| formula | case | method | remark | result |
|---|---|---|---|---|
| α-cristobalite SiO₂(101) with a surface Si-H density of 4.9 nm⁻² | reaction Si-H* + RuCp2 → Si-Ru(C5H5)* + CpH (RuCp2 = bis(cyclopentadienyl)ruthenium), in-plane cell area 1.63 nm² | ωB97M-V//r2SCAN+rVV10 | r2SCAN+rVV10 missed its lab check on barriers | Ea from the adsorbed state 2.73 eV; ETS − E(separated reactants) 2.18 eV |
| clean, unfunctionalized surface of amorphous HfO₂ | reaction Hf(MeCp)2Me(OMe) → Hf(MeCp)2(OMe)* + Me* (Hf(MeCp)2Me(OMe) = methoxo(methyl)bis(methylcyclopentadienyl)hafnium), 1.19 nm² slab cell, gas phase at 10 Pa | transition-state theory on ωB97M-V//r2SCAN+rVV10 | r2SCAN+rVV10 missed its lab check on sticking probabilities; crowded by its periodic images; no saddle was found; one patch of a glass that a learned potential made; the adsorbed molecule has a nearly broken bond; the product can fall back, so it assumes a further step that takes 1 s | log10(net TOF / s⁻¹) at 150 °C, without competing reactions 4.1; log10(net TOF / s⁻¹) at 250 °C, without competing reactions 4.1; log10(net TOF / s⁻¹) at 350 °C, without competing reactions 4.0; log10(net TOF / s⁻¹) at 450 °C, without competing reactions 3.7 |
| H-terminated Si₀.₅Ge₀.₅(100)-(2×1) (one H per dimer atom) | reaction Ge-H* + MoF6 → Ge-MoF5* + HF, in-plane cell area 1.22 nm² | optB88-vdW//r2SCAN+rVV10 | r2SCAN+rVV10 missed its lab check on barriers; a higher saddle may lie on the way; an electron probably moves on adsorption; one random arrangement of the alloy; the path was followed in a higher electronic state | Ea from the adsorbed state 1.52 eV |
| W(110) (clean surface) | reaction AlMe2(OiPr) → AlC4H10O* + CH3* (AlMe2(OiPr) = isopropoxodimethylaluminium) at a full inhibitor layer of aniline (bound by aniline → C6H6N* + ½ H2; 2.7 per nm²), less one molecule per cell,, 1.48 nm² slab cell, gas phase at 10 Pa | transition-state theory on r2SCAN+rVV10 | not checked against measurements; the product can fall back, so it assumes a further step that takes 1 s; with estimated vibrations | log10(net TOF / s⁻¹) at 150 °C, without competing reactions 3.1; log10(net TOF / s⁻¹) at 250 °C, without competing reactions 2.5; log10(net TOF / s⁻¹) at 350 °C, without competing reactions 2.1 |
| Ru(0001) (clean surface) | (cyclopentadienyl)tris(dimethylamido)hafnium adsorbed on a full inhibitor layer of 1-octanethiol (bound by OctSH → C8H17S* + ½ H2; 5.7 per nm²), less one molecule per cell,, 1.57 nm² slab cell, gas phase at 10 Pa | transition-state theory on rev-vdW-DF2//r2SCAN+rVV10 | not checked against measurements; the reference layer relaxed to a lower form; with estimated vibrations | log₁₀ of the equilibrium fractional surface coverage of the undissociated molecule at 250 °C, reactions excluded -11.0 |
| Mo(110) (clean surface) | reaction Ru(acac)2(CO)2 → Ru(acac)(CO)2* + acac* (Ru(acac)2(CO)2 = bis(acetylacetonato)dicarbonylruthenium), 1.54 nm² slab cell, gas phase at 10 Pa | transition-state theory on rev-vdW-DF2//r2SCAN+rVV10 | this method missed its lab check on sticking probabilities; a higher saddle may lie on the way; a lower path may exist; a structure isn't fully relaxed; an unconfirmed saddle; the adsorbed molecule has a nearly broken bond; the saddle may be that of another motion; with estimated vibrations | activation energy of the reaction from the adsorbed state, from the local Arrhenius slope at 250 °C 0.08 eV; log10(k/s⁻¹) from the adsorbed state at 250 °C 11.1 |
| Cu(111) (clean surface) | reaction Ru(tmm)(CO)3 → Ru(tmm)(CO)2* + CO* (Ru(tmm)(CO)3 = tricarbonyl(trimethylenemethane)ruthenium) at a full inhibitor layer of hexanethiol (bound by HexSH → C6H13S* + ½ H2; 6.1 per nm²), 1.48 nm² slab cell, gas phase at 10 Pa | transition-state theory on rev-vdW-DF2//r2SCAN+rVV10 | not checked against measurements; a surface atom is drawn up, over an unknown barrier; from a constrained structure, not a true saddle; with estimated vibrations | log10(k/s⁻¹) from the adsorbed state at 250 °C -72.0 |
| amorphous Al2O3 with 7.2 OH per nm² | reaction [C5H7O2]* + Mo(PhEt)2 → [C5H7O2]Mo(PhEt)* + PhEt (Mo(PhEt)2 = bis(ethylbenzene)molybdenum) at a full inhibitor layer of acetylacetone (enol) (bound by Hacac + OH* → C5H7O2* + H2O; 3.6 per nm²), less one molecule per cell,, 1.11 nm² cell, gas at 10 Pa | transition-state theory on optB88-vdW//r2SCAN+rVV10 | not checked against measurements; one patch of a glass that a learned potential made; the slab has a lower form; with estimated vibrations | log10(k_des/s⁻¹) of the gaseous product at 250 °C 11.9 |
| TiN(111) capped with a complete F layer in place of the next N layer | MoOCl4 adsorbed, 0.93 nm² slab cell, gas phase at 10 Pa | transition-state theory on optB88-vdW//r2SCAN+rVV10 | not checked against measurements; includes a rearrangement of the surface | log₁₀ of the equilibrium fractional surface coverage of the undissociated molecule at 250 °C, reactions excluded -5.9 |
| hydroxylated (0001) surface of wurtzite ZnO with 5.6 bridging OH groups per nm² | MoCl5 adsorbed, in-plane cell area 1.08 nm² | rev-vdW-DF2//r2SCAN+rVV10 | not checked against measurements; includes a rearrangement of the surface; the polar slab has an unscreened field | molecular adsorption energy, E(surface + molecule) − E(surface) − E(molecule) -4.34 eV |
| bare NiSi(010) slab cut from the Pnma cell with b as its shortest edge | reaction C5H14NSi* → CH2* + C4H12NSi* at a full inhibitor layer of (dimethylamino)trimethylsilane (bound by SiMe3(NMe2) → SiC5H14N* + ½ H2; 0.9 per nm²), in-plane cell area 1.13 nm² | RPBE//r2SCAN+rVV10 | r2SCAN+rVV10 missed its lab check on layers' densities and losses; the slab has a lower form | reaction barrier 2.15 eV |
| hydroxylated monoclinic ZrO₂(-111) with 4.5 bridging OH nm⁻² | reaction O-H* + Ru(cymene)(chd) → O-Ru(chd)(cymene·H)* (Ru(cymene)(chd) = (1,3-cyclohexadiene)(p-cymene)ruthenium), in-plane cell area 1.33 nm² | rev-vdW-DF2//r2SCAN+rVV10 | not checked against measurements | reaction energy from the separated reactants to the adsorbed products 0.34 eV |